Calculated properties

We ran r2SCAN on Zr₂Ti₃Ge₄ in P2₁/c, No. 14 (ε_biax = +0.8% in the (001) plane) and found that its volume per atom is 17 A^3/atom.
When AgBiTe₂ in R3̄m, No. 166 (initial space group R3̄m) is calculated with vdW-DF-cx, the E_f is -0.1 eV atom⁻¹.
We ran HSE06 on In5GaN2As4 in Cm (-3% biaxial strain in the (010) plane, other dimensions held) and found that its calculated E_gap is 0.0 eV.
When LaAuCuGa₂ in P4/nmm, No. 129 (ε_biax = +1% in the (001) plane) is calculated with PBEsol, the volume per atom is 19 A^3/atom.